Calculated properties

[ωB97M-V/C-PCM//B3LYP-D4] HF-induced splitting of GeCl2(OH)-OGeH3 (GeO2 model cluster) at its Ge–O bond under aqueous conditions, 3 further explicit waters, etchant at 1 mol/L, associative path (remark: this method missed its lab check): free energy of the pre-reaction complex with respect to the isolated reactants at 25 °C = 23.3 kJ/mol, Gibbs activation energy ΔG‡ of TS1 measured from the separate reactants (2 H transfers with formation of the Ge-F bond, 25 °C) = 32.5 kJ/mol, G(first intermediate, adduct) − G(separated reactants) at 25 °C = 22.0 kJ/mol, ΔG‡(TS2, H transfer) measured from the separated reactants at 25 °C = 15.8 kJ/mol, Gibbs free energy of the second intermediate (adduct) relative to the separated reactants at 25 °C = 19.6 kJ/mol, G_rel of the product complex (25 °C, reference: infinitely separated reactants) = 26.1 kJ/mol
[r2SCAN] amorphous InGaZnO4, Zn atom (neighbours O at 1.88, 1.99 and 2.05 Å; H at 1.66 Å; nearest metal In at 3.01 Å; 1.66 Å from the defect) at an O vacancy holding one H (charge +1; as H on metal; the missing O was bonded to 3 In and 1 Zn; nearest metals Zn at 1.8 Å, In at 2.1 Å, In at 2.4 Å, In at 2.5 Å and Ga at 3.6 Å) (remark: not checked against measurements; a learned potential made the glass; without the cell's charged background, about 0.2 eV higher per unit of positive charge; with the core hole its sign may differ): ΔE_B(Zn 1s, initial state) with respect to the pristine-film Zn average = 0.78 eV, initial-state Zn 1s core-level binding energy shift relative to the same atom in the defect-free structure = 0.74 eV
[RPBE//r2SCAN+rVV10] H-covered 4H-SiC(11-20), neutral N atom on C's site, 1.07 nm² cell (remark: r2SCAN+rVV10 missed its lab check; includes a rearrangement of the surface; may include the trapping of the dopant's carrier): segregation energy from the fifth atomic layer to the second atomic layer (negative if favourable) = 0.09 eV
[PBE0-D3(BJ)/SMD//B3LYP-D4] F⁻-induced Si–Ge bond scission in the SiGe model cluster SiH2(OH)-GeH3 in water, 3 further explicit waters, etchant at 1 mol/L, associative path (remark: this method missed its lab check): free energy of the pre-reaction complex with respect to the isolated reactants at 25 °C = 19.6 kJ/mol, G(first intermediate, adduct) − G(separated reactants) at 25 °C = 34.8 kJ/mol, relative free energy of TS2 at 25 °C (Si-Ge cleavage, separated reactants taken as zero) = 37.3 kJ/mol, ΔG of the second intermediate vs. separated reactants (bond broken, new group bound to the center, 25 °C) = 26.7 kJ/mol, TS3 free energy referenced to the free reactants (H transfer, 25 °C) = 27.7 kJ/mol, G_rel of the product complex (25 °C, reference: infinitely separated reactants) = -38.1 kJ/mol
[r2SCAN+rVV10 with HSE06 band edges] ZnTe (space group F-43m), interstitial Cu (remark: a lower state may be missing; the guest may have taken a host atom's site; such peaks were too low in GaN): E_em (radiative h⁺ capture, initial charge -1) = 1.59 eV
[HSE06 on r2SCAN+rVV10 geometries] Al substituting for Hf at a (011)-oriented head-to-tail 90° domain wall in ferroelectric orthorhombic HfO2 (Pca21), a twin that exchanges b and c, by the operation (a,c,b), charge -1, defect at (0, 0, 0) of the non-polar parent's cell, one defect per 74 Å² of wall, wall moving with oxygen staying in its cation tetrahedron (remark: not checked against measurements; the periodic cell distorts the wall's potential step; the wall slides freely from some places; uncorrected for its images' field, which can attract the wall): barrier to the wall stepping through the defect in the more favorable direction = 0.002 eV, domain-wall step barrier through the defect, harder direction = 0.203 eV, ΔE_barrier for the DW to pass the defect, overall, easier direction = 0.325 eV, maximum cumulative energy rise as the domain wall passes the defect, harder direction = 0.355 eV
[LDA on PBEsol geometries] ZrN (space group Fm-3m), C randomly substituted for N, 12.0 per 100 lattice sites, or 24% of the N sites: DOS at E_F = 0.30 states/(eV atom)
[PBEsol + Boltzmann transport with a constant mean free path] PdSb2 (space group Pa-3), r2SCAN structure (remark: not checked against measurements): three-axis-averaged transverse orbital Δρ/ρ(0) at Bℓ = 100 T nm (ℓ the mean free path) = 3.6 %, three-axis-averaged transverse orbital Δρ/ρ(0) at Bℓ = 1000 T nm (ℓ the mean free path) = 110 %, orbital Δρ/ρ (B ∥ I, three-axis average, Bℓ = 100 T nm) = 0.94 %, orbital Δρ/ρ (B ∥ I, three-axis average, Bℓ = 1000 T nm) = 12 %
[transition-state theory on rev-vdW-DF2//r2SCAN+rVV10] amorphous Al2O3 with 7.2×10¹⁴ OH/cm², reaction acetone → C3H5O* + H* (as an enolate), 1.11 nm² cell, gas at 10 Pa (remark: this method missed its lab check on sticking probabilities; a lower path may exist; includes a surface proton's move; one patch of a glass that a learned potential made; other bonds change too; the slab has a lower form; with estimated vibrations): log10 of the first-order rate constant for reaction of the adsorbed species, in s⁻¹, at 250 °C = 3.3
[optB88-vdW//rev-vdW-DF2] reaction Rh(acac)3* → Rh(CH3C(O)CHC(CH2)O)(acac)2* + H* on Rh(111) precovered with 5.7 CO per nm², 1.57 nm² cell, acac: acetylacetonate (remark: the same calculation in rev-vdW-DF2 missed its lab check on clean surfaces' barriers; any barrier to entering the layer is left out): E_TS relative to the gas-phase reactant = -2.24 eV
[scalar-relativistic PBE0] system of two uncharged Ir atoms in free space, lowest electronic state found, head-on collision, by centre-of-mass energy (remark: not checked against measurements): r_min at 1000 eV = 0.775 Å, r_min at 3000 eV = 0.587 Å
[ωB97M-V/SMD//B3LYP-D4 with 12 explicit outer waters] aqueous [Ru(C2H2O2S)(H2O)4]⁺, octahedral, doublet, ligand bound by 1 carboxyl O and 1 thiol S; ligand, in any protonation state: thioglycolate: total IAO charge of the explicit outer hydration shell = 0.37 e